Calculated properties

Compound, Case, Functional, Remark, Polar displacement in the film's middle as a share of the bulk's (along the bulk's direction) [%], Polar displacement of the cations relative to the anions in the film's middle (in-plane magnitude) [Å], Polar displacement of the cations relative to the anions in the film's middle (toward the positive face) [Å]
free-standing (101) slab of polar orthorhombic (Pca21) Hf₀.₅Zr₀.₅O₂ with 8 cation layers, "polar axis c, Hf and Zr in alternate planes, with 4 H2O taken up on each face per 37 Å² cell", r2SCAN+rVV10, not checked against measurements; it may have no barrier to the lower form; only metastable, 59, 0.172, 0.063